crystal  space group  case  method  remark  result
FO2V  No. 13  (011) slab  r2SCAN+rVV10  -  E_surf 0.2 J m⁻²
Ge6HgIn14S28  No. 2  (100) slab  r2SCAN  perhaps lowered by a distortion  E_surf 0.3 J m⁻²
B6Co12GaMg2Ni8  No. 225  -  r2SCAN  -  largest local moment 1.62 μ_B; saturation magnetisation μ_0M_s 0.81 T; unsigned degree of spin polarisation at E_F 42 %; energetic preference for ferromagnetism over the lowest-lying alternative ordering 68.7 meV per magnetic atom
N3ScZn3  No. 194  -  HSE06  -  theoretical band gap 1.9 eV